DFT results

| crystal | space group | functional | remark | result |
|---|---|---|---|---|
| CGe<sub>6</sub>V<sub>10</sub> | P-31m | DFT (r2SCAN) | metallic, and in good metals electrons carry most of the heat | bulk/shear modulus ratio 1.42; compressional wave velocity 6.81 km s⁻¹; transverse speed of sound 4.10 km s⁻¹; average sound velocity 4.54 km s⁻¹; Θ<sub>D</sub> 573 K; κ<sub>min</sub> 1.5 W m⁻¹ K⁻¹ |
| AlN<sub>7</sub>O<sub>2</sub>Si<sub>5</sub>Sr | P1 | DFT (r2SCAN) | - | incompressibility 152 GPa |